With DFT (LDA), we obtain for the Pb_Ga defect (next to 1 In, 2 S and 1 Se) in a sheet of Ga3In3SSe5 (1 of 9 replaced) a WF of 5.13 eV. With DFT-PBEsol, we obtain for a (10-10) slab of AgGdSi (P-62m, hexagonal) (film thickness 12.1 Å) a WF of 2.89 eV.